Co on the Al site at the coincidence interface between NiAl(110) and Ta-terminated TaN(0001) in the WC structure, area per solute 1.51 nm², supercell with 13:20 surface cells, rotation angle 16.1°, in-plane strains in TaN of 1.5% and -0.6% by r2SCAN (remark: not checked against measurements; an idealized interface, with no sites tried inside the TaN) -> solute segregation energy to the energetically preferred site from a substitutional site in bulk NiAl (negative if bound) -0.82 eV